La7Rh5 (space group C2/m) by r2SCAN meta-GGA → states at the Fermi level per eV per atom of its element (La 5d) 0.68, states at the Fermi level per eV per atom of its element (La 4f) 0.063, states at the Fermi level per eV per atom of its element (Rh 4d) 0.13
HfCu (space group P4mm) by r2SCAN meta-GGA → resistivity times mean free path along worst axis 33.5 ×10⁻¹⁶ Ω m²
Zr4FeNiAs2 (space group Pm) by r2SCAN meta-GGA → nearest neighbours (Ni–As) 2.41 Å, nearest neighbours (Fe–As) 2.48 Å, nearest neighbours (Zr–Fe) 2.67 Å, nearest neighbours (Zr–Ni) 2.69 Å
ScCuBi2 (space group P4/nmm) by r2SCAN meta-GGA → volume 22.9 Å³ per atom
C13H14Cl2CoN2 (space group Imm2) by r2SCAN+rVV10 → hole mass (along b) 1.0 m_e, hole mass (along c) 1.3 m_e
cubic perovskite NaNbO3 by r2SCAN meta-GGA → distance to the next valence band 0.00 eV
La7PCl12 (space group R-3) by r2SCAN+rVV10 → electrons per atom (filled shells, La 5d) 1.8, band centre from the valence band top (filled shells, La 5d) -3.38 eV, electrons per atom (filled shells, La 4f) 0.2, band centre from the valence band top (filled shells, La 4f) -3.33 eV, electrons per atom (filled shells, P 3p) 3.4, band centre from the valence band top (filled shells, P 3p) -2.91 eV
LiCa2PuTe4 (space group P2/m) by r2SCAN+rVV10 → volume 31.0 Å³ per atom